formula; space group; case; functional; remark; result
Ag2HgGeSe4; I-4, No. 82; -; MACE-MPA-0 (machine-learned potential); -; E_f -0.23 eV/atom
Rh3PtGa2; P-3m1; -; DFT-PBEsol; -; lowest Γ-point phonon frequency excluding acoustic modes (imaginary reported as negative) 105.0 1/cm
Sn5GeSi3C; Cm, No. 8; P = 1.5 GPa; PET-MAD-S 1.6 (machine-learned potential); without LO-TO splitting; highest phonon wavenumber at q = 0 (without LO–TO splitting) 572 1/cm
NaLaSe2; R-3m; -; r2SCAN+D3(BJ); -; ε_s 13.4